Computed values

DFT-r2SCAN gives BaSrTi2O6 in Cm (under +4.5% shear between [100] and [010]) a theoretical band gap of 2.35 eV. Experiment gives Ba0.5Sr0.5TiO3 (alloy, Pm-3m) an optical gap of 3.2 eV (film, spin-coated at 8000 rpm on Si(100), annealed 850 C, reflectance Tauc plot).